a-HfO₂ (6.7 OH/nm²), reaction O-H* + LaCp3 → O-La(C5H5)2* + CpH (LaCp3 = tris(cyclopentadienyl)lanthanum) at a full inhibitor layer of aniline (bound by aniline + OH* → C6H6N* + H2O; 4.2 per nm²), cell footprint 1.19 nm², gas pressure set to 10 Pa by transition-state theory on rev-vdW-DF2//r2SCAN+rVV10 (remark: not checked against measurements; a surface atom is drawn up, over an unknown barrier; an unconfirmed saddle; one patch of a glass that a learned potential made; with estimated vibrations) → common logarithm of the net per-site reaction rate in s⁻¹ at 150 °C, competition from other reactions ignored -24.2, common logarithm of the net per-site reaction rate in s⁻¹ at 250 °C, competition from other reactions ignored -20.0, common logarithm of the net per-site reaction rate in s⁻¹ at 350 °C, competition from other reactions ignored -17.1
clean platinum (111) surface, reaction MoO2Cl2 → MoO2Cl* + Cl* at a full inhibitor layer of butylphosphonic acid (bound by BuPO3H2 → PC4H10O3* + ½ H2; 4.8 per nm²), less one molecule per cell,, cell footprint 1.67 nm², gas pressure set to 10 Pa by transition-state theory on r2SCAN+rVV10 (remark: not checked against measurements; an unconfirmed saddle; the product can fall back, so it assumes a further step that takes 1 s; the reference layer relaxed to a lower form; with estimated vibrations) → common logarithm of the net per-site reaction rate in s⁻¹ at 250 °C, competition from other reactions ignored -2.3, common logarithm of the net per-site reaction rate in s⁻¹ at 400 °C, competition from other reactions ignored -2.2, common logarithm of the net per-site reaction rate in s⁻¹ at 550 °C, competition from other reactions ignored -4.0
clean TiN(100), reaction [C6H6N]* + TiBr4 → Br* + [C6H6N]TiBr3 at a full inhibitor layer of aniline (bound by aniline → C6H6N* + ½ H2; 4.5 per nm²), cell footprint 1.78 nm², gas pressure set to 10 Pa by transition-state theory on r2SCAN+rVV10 (remark: not checked against measurements; other bonds change too; with estimated vibrations) → common logarithm of the net per-site reaction rate in s⁻¹ at 250 °C, competition from other reactions ignored -15.8, common logarithm of the net per-site reaction rate in s⁻¹ at 400 °C, competition from other reactions ignored -12.5, common logarithm of the net per-site reaction rate in s⁻¹ at 550 °C, competition from other reactions ignored -10.4
clean rhodium (111) surface, reaction HfCl4 → HfCl3* + Cl* at a full inhibitor layer of (dimethylamino)trimethylsilane (bound by SiMe3(NMe2) → SiC5H14N* + ½ H2; 2.0 per nm²), less one molecule per cell,, cell footprint 0.99 nm², gas pressure set to 10 Pa by transition-state theory on optB88-vdW//r2SCAN+rVV10 (remark: not checked against measurements; its electronic state is in doubt; r2SCAN+rVV10's magnetism here may be an artefact; the product can fall back, so it assumes a further step that takes 1 s; with estimated vibrations) → common logarithm of the net per-site reaction rate in s⁻¹ at 150 °C, competition from other reactions ignored 4.1, common logarithm of the net per-site reaction rate in s⁻¹ at 250 °C, competition from other reactions ignored 3.8, common logarithm of the net per-site reaction rate in s⁻¹ at 350 °C, competition from other reactions ignored 3.5
Si0.5Ge0.5(100)-(2×1), with one H on each dimer atom, reaction Si-H* + Hf(NEtMe)4 → Si-Hf(NEtMe)3* + HNEtMe (Hf(NEtMe)4 = tetrakis(ethylmethylamido)hafnium), 1.22 nm² cell, gas at 10 Pa by transition-state theory on optB88-vdW//r2SCAN+rVV10 (remark: r2SCAN+rVV10 missed its lab check on sticking probabilities; crowded by its periodic images; one random arrangement of the alloy; with estimated vibrations) → common logarithm of the net per-site reaction rate in s⁻¹ at 150 °C, competition from other reactions ignored 1.1, common logarithm of the net per-site reaction rate in s⁻¹ at 250 °C, competition from other reactions ignored 0.0, common logarithm of the net per-site reaction rate in s⁻¹ at 350 °C, competition from other reactions ignored -0.7, common logarithm of the net per-site reaction rate in s⁻¹ at 450 °C, competition from other reactions ignored -1.1
a-SiO₂ (4.1 OH/nm²), reaction O-H* + MoO2Cl2 → O-MoO2Cl* + HCl at a full inhibitor layer of (dimethylamino)dimethyl(3,3,3-trifluoropropyl)silane (bound by SiMe2(C2H4CF3)(NMe2) + H* → SiC5H10F3* + C2H7N; 2.1 per nm²), less one molecule per cell,, cell footprint 1.45 nm², gas pressure set to 10 Pa by transition-state theory on ωB97M-V//r2SCAN+rVV10 (remark: not checked against measurements; one patch of a glass that a learned potential made; the slab has a lower form; with estimated vibrations) → common logarithm of the net per-site reaction rate in s⁻¹ at 250 °C, competition from other reactions ignored -3.0, common logarithm of the net per-site reaction rate in s⁻¹ at 400 °C, competition from other reactions ignored -2.7, common logarithm of the net per-site reaction rate in s⁻¹ at 550 °C, competition from other reactions ignored -2.5
clean tungsten (110) surface, reaction Ta(NMe2)5 → Ta(NMe2)4* + NMe2* (Ta(NMe2)5 = pentakis(dimethylamido)tantalum) at a full inhibitor layer of aniline (bound by aniline → C6H6N* + ½ H2; 2.7 per nm²), less one molecule per cell,, cell footprint 1.48 nm², gas pressure set to 10 Pa by transition-state theory on optB88-vdW//r2SCAN+rVV10 (remark: not checked against measurements; a product has no bond to the surface, and might desorb; the product can fall back, so it assumes a further step that takes 1 s; with estimated vibrations) → common logarithm of the net per-site reaction rate in s⁻¹ at 150 °C, competition from other reactions ignored -14.5, common logarithm of the net per-site reaction rate in s⁻¹ at 250 °C, competition from other reactions ignored -14.3, common logarithm of the net per-site reaction rate in s⁻¹ at 350 °C, competition from other reactions ignored -14.9
a-Si₃N₄ with 4.3 NH₂/nm² and 4.3 NH/nm², reaction [C5H7O2]* + Ru(PhEt)(Et-chd) → [C5H7O2]Ru(PhEt)* + Et-chd (Ru(PhEt)(Et-chd) = (1-ethyl-1,4-cyclohexadiene)(ethylbenzene)ruthenium) at a full inhibitor layer of acetylacetone (enol) (bound by Hacac + NH2* → C5H7O2* + NH3; 3.4 per nm²), cell footprint 1.16 nm², gas pressure set to 10 Pa by transition-state theory on r2SCAN+rVV10 (remark: not checked against measurements; crowded by its periodic images; from a constrained structure, not a true saddle; its edge-sharing tetrahedra may be unusually reactive; one patch of a glass that a learned potential made; the products lie above the transition state; the slab has a lower form; with estimated vibrations) → common logarithm of the net per-site reaction rate in s⁻¹ at 150 °C, competition from other reactions ignored -21.8, common logarithm of the net per-site reaction rate in s⁻¹ at 250 °C, competition from other reactions ignored -16.8, common logarithm of the net per-site reaction rate in s⁻¹ at 350 °C, competition from other reactions ignored -13.4
hydroxylated (0001) surface of wurtzite ZnO with 5.6 bridging OH groups per nm², reaction O-H* + Ru(EtCp)2 → O-Ru(EtCp)* + EtCpH (Ru(EtCp)2 = bis(ethylcyclopentadienyl)ruthenium) at a full inhibitor layer of (dimethylamino)trimethylsilane (bound by SiMe3(NMe2) + H* → SiC3H9* + C2H7N; 2.8 per nm²), less one molecule per cell,, cell footprint 1.44 nm², gas pressure set to 10 Pa by transition-state theory on rev-vdW-DF2//r2SCAN+rVV10 (remark: not checked against measurements; an unconfirmed saddle; the polar slab has an unscreened field; the separated products may be too high; with estimated vibrations) → common logarithm of the net per-site reaction rate in s⁻¹ at 150 °C, competition from other reactions ignored -19.9, common logarithm of the net per-site reaction rate in s⁻¹ at 250 °C, competition from other reactions ignored -16.4, common logarithm of the net per-site reaction rate in s⁻¹ at 350 °C, competition from other reactions ignored -14.0
a-Al₂O₃ (7.2 OH/nm²), reaction O-H* + MoO2(acac)2 → O-MoO2(acac)* + Hacac (MoO2(acac)2 = bis(acetylacetonato)dioxomolybdenum) at a full inhibitor layer of (dimethylamino)trimethylsilane (bound by SiMe3(NMe2) + H* → SiC3H9* + C2H7N; 2.7 per nm²), cell footprint 1.11 nm², gas pressure set to 10 Pa by transition-state theory on optB88-vdW//r2SCAN+rVV10 (remark: not checked against measurements; from a constrained structure, not a true saddle; one patch of a glass that a learned potential made; the slab has a lower form; the true top may be higher; with estimated vibrations) → common logarithm of the net per-site reaction rate in s⁻¹ at 150 °C, competition from other reactions ignored -6.3, common logarithm of the net per-site reaction rate in s⁻¹ at 250 °C, competition from other reactions ignored -6.0, common logarithm of the net per-site reaction rate in s⁻¹ at 350 °C, competition from other reactions ignored -5.8
clean copper (111) surface, reaction [C6H6N]* + Hf(OiPr)4 → OiPr* + [C6H6N]Hf(OiPr)3 (Hf(OiPr)4 = tetraisopropoxohafnium) at a full inhibitor layer of aniline (bound by aniline → C6H6N* + ½ H2; 5.4 per nm²), cell footprint 1.48 nm², gas pressure set to 10 Pa by transition-state theory on r2SCAN+rVV10 (remark: not checked against measurements; a surface atom is drawn up, over an unknown barrier; an inhibitor lifts off the surface, over an unknown barrier; an unconfirmed saddle; the product can fall back, so it assumes a further step that takes 1 s; with estimated vibrations) → common logarithm of the net per-site reaction rate in s⁻¹ at 150 °C, competition from other reactions ignored -28.3
2×1-reconstructed Ge(100) with both atoms of each dimer terminated by one H apiece, reaction Mo(CO)6 → Mo(CO)5* + CO, cell footprint 1.28 nm², gas pressure set to 10 Pa by transition-state theory on optB88-vdW//r2SCAN+rVV10 (remark: r2SCAN+rVV10 missed its lab check on sticking probabilities) → common logarithm of the net per-site reaction rate in s⁻¹ at 150 °C, competition from other reactions ignored -8.9, common logarithm of the net per-site reaction rate in s⁻¹ at 250 °C, competition from other reactions ignored -7.1, common logarithm of the net per-site reaction rate in s⁻¹ at 350 °C, competition from other reactions ignored -5.8, common logarithm of the net per-site reaction rate in s⁻¹ at 450 °C, competition from other reactions ignored -4.8
a-InGaZnO₄ (6.9 OH/nm²), reaction HfCp(NMe2)3 → Hf(C5H5)(NMe2)2* + NMe2* (with further changes of bonds; HfCp(NMe2)3 = (cyclopentadienyl)tris(dimethylamido)hafnium), cell footprint 1.16 nm², gas pressure set to 10 Pa by transition-state theory on r2SCAN+rVV10 (remark: this method missed its lab check on sticking probabilities; a lower path may exist; crowded by its periodic images; one patch of a glass that a learned potential made; other bonds change too; the product can fall back, so it assumes a further step that takes 1 s; the slab has a lower form; with estimated vibrations) → common logarithm of the net per-site reaction rate in s⁻¹ at 150 °C, competition from other reactions ignored -12.1, common logarithm of the net per-site reaction rate in s⁻¹ at 250 °C, competition from other reactions ignored -9.7, common logarithm of the net per-site reaction rate in s⁻¹ at 350 °C, competition from other reactions ignored -8.2, common logarithm of the net per-site reaction rate in s⁻¹ at 450 °C, competition from other reactions ignored -8.9
clean cobalt (0001) surface, reaction [C4H9O3P]H* + Ru(EtCp)2 → [C4H9O3P]Ru(EtCp)* + EtCpH (Ru(EtCp)2 = bis(ethylcyclopentadienyl)ruthenium) at a full inhibitor layer of butylphosphonic acid (bound by BuPO3H2 → PC4H10O3* + ½ H2; 5.4 per nm²), less one molecule per cell,, cell footprint 1.47 nm², gas pressure set to 10 Pa by transition-state theory on rev-vdW-DF2//r2SCAN+rVV10 (remark: not checked against measurements; from a constrained structure, not a true saddle; the final products' energy is unknown; with estimated vibrations) → common logarithm of the net per-site reaction rate in s⁻¹ at 150 °C, competition from other reactions ignored -44.5, common logarithm of the net per-site reaction rate in s⁻¹ at 250 °C, competition from other reactions ignored -36.2, common logarithm of the net per-site reaction rate in s⁻¹ at 350 °C, competition from other reactions ignored -30.6
amorphous Ta₂O₅ surface with an OH density of 4.7 nm⁻² and chemisorbed O-Ru(EtCp)* formed when Ru(EtCp)(dmpd) reacts at O-H* and releases Hdmpd, reaction Ru(EtCp)* + H2 → RuH(EtCp)* + H* (with that H on an atom that held the fragment), cell footprint 1.27 nm², gas pressure set to 10 Pa by transition-state theory on optB88-vdW//r2SCAN+rVV10 (remark: not checked against measurements; a bond of the adsorbed molecule is much longer than in the gas; one patch of a glass that a learned potential made; the precursor's own reaction is doubtful; the product can fall back, so it assumes a further step that takes 1 s; the slab has a lower form) → common logarithm of the net per-site reaction rate in s⁻¹ at 150 °C, competition from other reactions ignored -14.9, common logarithm of the net per-site reaction rate in s⁻¹ at 250 °C, competition from other reactions ignored -14.1, common logarithm of the net per-site reaction rate in s⁻¹ at 350 °C, competition from other reactions ignored -13.5, common logarithm of the net per-site reaction rate in s⁻¹ at 450 °C, competition from other reactions ignored -13.2
Si(110), with one H on each top Si atom, reaction Mo(CO)6 → Mo(CO)5* + CO, 1.25 nm² cell, gas at 10 Pa by transition-state theory on r2SCAN+rVV10 (remark: this method missed its lab check on sticking probabilities) → common logarithm of the net per-site reaction rate in s⁻¹ at 150 °C, competition from other reactions ignored -14.3, common logarithm of the net per-site reaction rate in s⁻¹ at 250 °C, competition from other reactions ignored -11.4, common logarithm of the net per-site reaction rate in s⁻¹ at 350 °C, competition from other reactions ignored -9.5, common logarithm of the net per-site reaction rate in s⁻¹ at 450 °C, competition from other reactions ignored -8.0
amorphous MoO₃ with 4.1 OH/nm² (model of the native oxide on Mo), reaction O-H* + HfCl4 → O-HfCl3* + HCl at a full inhibitor layer of bis(dimethylamino)dimethylsilane (bound by SiMe2(NMe2)2 + H* → SiC4H12N* + C2H7N; 2.0 per nm²), less one molecule per cell,, cell footprint 1.46 nm², gas pressure set to 10 Pa by transition-state theory on optB88-vdW//r2SCAN+rVV10 (remark: not checked against measurements; an unconfirmed saddle; one patch of a glass that a learned potential made; with estimated vibrations) → common logarithm of the net per-site reaction rate in s⁻¹ at 150 °C, competition from other reactions ignored 4.2, common logarithm of the net per-site reaction rate in s⁻¹ at 250 °C, competition from other reactions ignored 4.1, common logarithm of the net per-site reaction rate in s⁻¹ at 350 °C, competition from other reactions ignored 4.1
wurtzite CoO(0001) with 5.7 bridging OH per nm² (a model of cobalt's native oxide), reaction Ru(tmm)(CO)3 → Ru(tmm)(CO)2* + CO (Ru(tmm)(CO)3 = tricarbonyl(trimethylenemethane)ruthenium) at a full inhibitor layer of (dimethylamino)trimethylsilane (bound by SiMe3(NMe2) + H* → SiC3H9* + C2H7N; 2.8 per nm²), less one molecule per cell,, 1.40 nm² cell, gas at 10 Pa by transition-state theory on r2SCAN+rVV10 (remark: not checked against measurements; with estimated vibrations) → common logarithm of the net per-site reaction rate in s⁻¹ at 150 °C, competition from other reactions ignored -13.3, common logarithm of the net per-site reaction rate in s⁻¹ at 250 °C, competition from other reactions ignored -10.9, common logarithm of the net per-site reaction rate in s⁻¹ at 350 °C, competition from other reactions ignored -9.2
bare Ru(0001), reaction [C6H5S]* + Hf(NMe2)4 → NMe2* + [C6H5S]Hf(NMe2)3* (Hf(NMe2)4 = tetrakis(dimethylamido)hafnium) at a full inhibitor layer of benzenethiol (bound by PhSH → C6H5S* + ½ H2; 1.9 per nm²), 1.57 nm² cell, gas at 10 Pa by transition-state theory on rev-vdW-DF2//r2SCAN+rVV10 (remark: not checked against measurements; from a constrained structure, not a true saddle; the product can fall back, so it assumes a further step that takes 1 s; with estimated vibrations) → common logarithm of the net per-site reaction rate in s⁻¹ at 150 °C, competition from other reactions ignored -20.1, common logarithm of the net per-site reaction rate in s⁻¹ at 250 °C, competition from other reactions ignored -20.1, common logarithm of the net per-site reaction rate in s⁻¹ at 350 °C, competition from other reactions ignored -20.1
amorphous TiO2 with 4.1 OH per nm², carrying the product of O-H* + Ru(chd)(CO)3 → O-Ru(CO)3(chd·H)*, reaction Ru(CO)3(chd·H)* + H2 → Ru(CO)2(chd·H)(H2)* + CO, cell footprint 1.46 nm², gas pressure set to 10 Pa by transition-state theory on HSE06-D3(BJ)//r2SCAN+rVV10 (remark: not checked against measurements; a lower path may exist; one patch of a glass that a learned potential made; the ligand could probably leave far faster unaided; with estimated vibrations) → common logarithm of the net per-site reaction rate in s⁻¹ at 150 °C, competition from other reactions ignored -12.2, common logarithm of the net per-site reaction rate in s⁻¹ at 250 °C, competition from other reactions ignored -9.3, common logarithm of the net per-site reaction rate in s⁻¹ at 350 °C, competition from other reactions ignored -7.2, common logarithm of the net per-site reaction rate in s⁻¹ at 450 °C, competition from other reactions ignored -5.8
hydroxylated hexagonal La₂O₃(0001) slab with a surface OH concentration of 10.0 nm⁻², reaction HfCl4 → HfCl3* + Cl* at a full inhibitor layer of aniline (bound by aniline + OH* → C6H6N* + H2O; 3.3 per nm²), less one molecule per cell,, cell footprint 1.20 nm², gas pressure set to 10 Pa by transition-state theory on ωB97M-V//r2SCAN+rVV10 (remark: not checked against measurements; from a constrained structure, not a true saddle; other bonds change too; the inhibitors move aside, over an unknown barrier; the slab has a lower form; the surface has many forms, and lower ones may exist; with estimated vibrations) → common logarithm of the net per-site reaction rate in s⁻¹ at 150 °C, competition from other reactions ignored 4.2, common logarithm of the net per-site reaction rate in s⁻¹ at 250 °C, competition from other reactions ignored 4.1, common logarithm of the net per-site reaction rate in s⁻¹ at 350 °C, competition from other reactions ignored 4.1
bare Ir(111), reaction SiC5H14N* → SiC4H12N* + CH* + H* at a full inhibitor layer of (dimethylamino)trimethylsilane (bound by SiMe3(NMe2) → SiC5H14N* + ½ H2; 1.9 per nm²), 1.59 nm² cell by transition-state theory on optB88-vdW//r2SCAN+rVV10 (remark: r2SCAN+rVV10 missed its lab check on layers' densities and losses; faster ways of decomposing weren't searched; other bonds change too; the product can fall back, so it assumes a further step that takes 1 s; the products may lie far above their lowest places; with estimated vibrations) → common logarithm of the net per-site reaction rate in s⁻¹ at 150 °C, competition from other reactions ignored 6.7, common logarithm of the net per-site reaction rate in s⁻¹ at 250 °C, competition from other reactions ignored 7.8, common logarithm of the net per-site reaction rate in s⁻¹ at 350 °C, competition from other reactions ignored 7.1, common logarithm of the net per-site reaction rate in s⁻¹ at 450 °C, competition from other reactions ignored 6.0